Li2Hg(HF2)F4 (C2/m) by r²SCAN => electrons per atom (filled shells, Hg 5d) 9.5, band centre from the valence band top (filled shells, Hg 5d) -5.05 eV, electrons per atom (filled shells, H 1s) 0.3, band centre from the valence band top (filled shells, H 1s) -6.38 eV, electrons per atom (filled shells, F 2p) 5.7, band centre from the valence band top (filled shells, F 2p) -2.42 eV
K2Cu2UTe4 (C2/m) by r2SCAN+rVV10 => quadrupole coupling size (Cu) 7.60 MHz, highest NQR line (Cu) 4.30 MHz
NaMn5Br12 (C2/m) by r2SCAN+U+rVV10 shifted to the HSE06 gap => refractive index at 589 nm (at 25° from a) 1.72, refractive index at 589 nm (at 38° from c) 1.93, refractive index at 589 nm (at 45° from b) 1.96
AuAsS (Pca21) by r2SCAN+rVV10 => gap slope with pressure -156 meV/GPa, calculated gap slope with log volume 5.52 eV, calculated least direct gap slope with log volume 3.62 eV, hydrostatic bulk modulus 35.3 GPa
cobalt gallate (CoGa2O4) (P4122) by HSE06 => calculated least direct gap 2.85 eV
TiCuGe2 (P4/nmm) by r²SCAN => mean Bader charge (Ti) 1.35 e, mean Bader charge (Cu) -0.16 e, mean Bader charge (Ge) -0.59 e
K2B12F12·2H2O (P21/c) by r²SCAN => calculated least direct gap 3.08 eV
Tl2CrF5 (P4/mmm) by HSE06 => calculated least direct gap 4.72 eV, calculated band gap with spin-orbit coupling 4.17 eV
Ba4SrTa3O12 (Im-3m) by r²SCAN => field gradient Vzz (Ba) 3.46 ×10²¹ V/m², field gradient's asymmetry (Ba) 0.00, quadrupole coupling size (Ba) 19.7 MHz, highest NQR line (Ba) 9.87 MHz, field gradient Vzz (Sr) 0.00 ×10²¹ V/m², field gradient Vzz (Ta) -71.2 ×10²¹ V/m²
Fe4OF7 (Cmc21) by r2SCAN+U => bulk over shear modulus 3.20, longitudinal sound speed 6.10 km/s, transverse sound speed 2.86 km/s, mean sound speed 3.22 km/s, Debye temperature 419 K, minimum lattice thermal conductivity 1.3 W/(m K)
La2Ag3Al (Cm) by r²SCAN => interband ε2 (3 eV) 7.6, interband ε2 (5 eV) 5.8
NdRuGe (P4/nmm) by r²SCAN => absorption of a small sphere in water (400 to 700 nm) 15 μm²/μm³, absorption of a small sphere in water (700 to 1350 nm) 6.8 μm²/μm³
Zr6NbZn (Fmmm) by r²SCAN => electrons per atom (filled shells, Zr 4d) 3.2, band centre from the Fermi level (filled shells, Zr 4d) -1.43 eV, electrons per atom (filled shells, Nb 4d) 4.4, band centre from the Fermi level (filled shells, Nb 4d) -1.50 eV, electrons per atom (filled shells, Zn 3d) 9.9, band centre from the Fermi level (filled shells, Zn 3d) -6.91 eV
yttrium tritelluride (YTe3) (Cmcm) by r2SCAN+rVV10 => states at the Fermi level 0.20 per eV per atom
Ni2Pt5Si (Pbam) by r²SCAN => net magnetic moment 0.00 μB per atom
Sc4PtGe3 (Pmm2) by r²SCAN => plasma frequency 3.00 eV, rms Fermi velocity 3.33 ×10⁵ m/s, resistivity times mean free path 20.6 ×10⁻¹⁶ Ω m², lowest plasma frequency 1.88 eV, highest plasma frequency 3.71 eV, resistivity times mean free path along best axis 15.6 ×10⁻¹⁶ Ω m²
Ba4B8TeO19 (Cc) by r2SCAN + spin-orbit coupling => valence spin splitting 2 meV, conduction spin splitting 0.00 meV
Hf3MnIr2 (Cmmm) by r²SCAN => formation energy -0.73 eV per atom
SrGe2VO7 (C2) by r2SCAN+U => other spins edge below the valence band top 0.98 eV, other spins edge above the conduction band bottom 0.83 eV
C11H6Cl2FN (P-1) by r2SCAN+rVV10 shifted to the HSE06 gap => onset of direct absorption at 1 per μm 4.46 eV, calculated onset above band gap 0.25 eV, onset of direct absorption at 10 per μm 4.54 eV, direct absorption at 589 nm 0.00 per μm, efficiency of an ideal solar cell 0.5 μm thick by direct absorption 0.0 %
SrPdAu4In (I-4m2) by r²SCAN => calculated band gap 0.00 eV
BaNi3Cu2 (P6/mmm) by r²SCAN => unscreened plasma energy of free electrons 3.02 eV, least unscreened plasma energy over polarisations 2.65 eV, lowest plasmon 7.38 eV, plasmonic quality −ε1/ε2 at 633 nm 0.03, sunlight absorbed by an opaque piece 43 %, daylight through a 10 nm film 24 %
potassium yttrium diphosphate (KYP2O7) (Cmcm) by r²SCAN => field gradient Vzz (K) 1.14 ×10²¹ V/m², field gradient's asymmetry (K) 0.33, quadrupole coupling size (K) 1.66 MHz, highest NQR line (K) 0.848 MHz, field gradient Vzz (Y) 3.28 ×10²¹ V/m², field gradient's asymmetry (Y) 0.66
TlSrI3 (Cmcm) by r2SCAN shifted to the HSE06 gap + spin-orbit coupling => refractive index at 589 nm (along a) 2.24, refractive index at 589 nm (along b) 2.19, refractive index at 589 nm (along c) 2.17
M'-europium tantalate by r²SCAN => electron density of states mass 21 m_e, effective density of conduction states at 300 K 2.4e+21 per cm³, distance to the next conduction band of its spin 3.54 eV, hole mass 9.3 m_e, hole density of states mass 9.4 m_e, effective density of valence states at 300 K 7.3e+20 per cm³
RaPb2P2 (R-3m) by HSE06 => calculated band gap 0.41 eV
Sr8Co8O23 (Fmm2) by r2SCAN+U => mean Bader charge (Sr) 1.63 e, mean Bader charge (Co) 1.73 e, mean Bader charge (O) -1.17 e
Y5Rh4Zn (P4/mmm) by r²SCAN => states at the Fermi level per eV per atom of its element (Y 4d) 0.43, states at the Fermi level per eV per atom of its element (Rh 4d) 0.36, states at the Fermi level per eV per atom of its element (Zn 3d) 0.011
Ta6NbMo2 (C2/m) by r²SCAN => quadrupole coupling size (Mo) 1.43 MHz, highest NQR line (Mo) 0.424 MHz
fcc samarium metal by r²SCAN => mean Bader charge (Sm) 0.01 e
CoMn2TiO6 (R3) by r2SCAN+U => elastic constant (C11) 326 GPa, elastic constant (C12) 152 GPa, elastic constant (C13) 121 GPa, elastic constant (C33) 262 GPa, elastic constant (C44) 60.0 GPa, elastic constant (C14) 10.0 GPa
CuMn3O8 (R-3m) by r2SCAN+U+rVV10 => calculated band gap 0.00 eV